r²SCAN+SOC run on Hf4NbMoC6 (hafnium niobium molybdenum carbide) [No. 38] finished: calculated band gap = 0.00 eV
r²SCAN+rVV10 run on LiCrSe2 (lithium chromium selenide) [No. 164], (10-10)-oriented surface, 9.5 Å thick film finished: calculated band gap = 0.35 eV
HSEsol run on IrSbAs [P21/c] finished: calculated band gap = 1.25 eV [measured: IrSbAs (phase not stated): band gap = 0.4 eV (ceramic, thermal gap, approximate, from data up to 800 K, resistivity vs temperature)]
PBEsol run on Ta4Ir5Zn [P4/mmm], (101) surface, 11.4 Å film finished: calculated band gap = 0.00 eV
PBEsol run on Hf3Rh2PdAl3 intermetallic [No. 189], (10-10)-oriented surface, 12.3 Å thick film finished: calculated band gap = 0.00 eV
HISS run on Ta2RuNiSi2 (tantalum ruthenium nickel silicide) [No. 160], (11-20)-oriented surface, 10.2 Å thick film finished: calculated band gap = 0.15 eV
HSE06 run on Bi2 I1 In1 S4 [No. 12], (010)-oriented surface, 7.9 Å thick film finished: calculated band gap = 3.00 eV
HLE16 run on RbMo3Se3 (rubidium molybdenum selenide) [No. 176], (0001)-oriented surface, 8.9 Å thick film (remark: doubtful: the gap is so narrow that the bands may be crossed or inverted) finished: calculated band gap = 0.10 eV
HSE06+D3 run on GaAlSe3 (gallium aluminum selenide) [No. 36] finished: calculated band gap = 2.72 eV
HSE06 run on Bi1 Ca4 O14 Sb3 [No. 12] finished: calculated band gap = 2.84 eV
rMS-RPBEl run on WSnS4 (tungsten tin sulfide) [No. 8], 2D slab, 4L finished: calculated band gap = 0.00 eV
LC-ωPBE run on AgGaTe2 [P-4m2] finished: calculated band gap = 4.94 eV [measured: AgGaTe2 (chalcopyrite, I-42d): band gap = 1.32 eV (298 K, direct)]